Computed values

crystal, system, method, remark, total ionisation cross section σ_ion for 8 eV electrons [Å²], total ionisation cross section σ_ion for 10 eV electrons [Å²], total ionisation cross section σ_ion for 12 eV electrons [Å²], total ionisation cross section σ_ion for 15 eV electrons [Å²], total ionisation cross section σ_ion for 20 eV electrons [Å²], total ionisation cross section σ_ion for 30 eV electrons [Å²]
gaseous Mo(NtBu)(NH2)2, name: diamido(tert-butylimido)molybdenum, binary-encounter-Bethe (BEB) theory on Hartree-Fock orbitals with an ωB97M-V threshold, not checked against measurements; Hartree-Fock's electronic state may differ from DFT's; a ground state's spin is unsure, 0.613, 1.23, 2.27, 4.48, 9.33, 16.4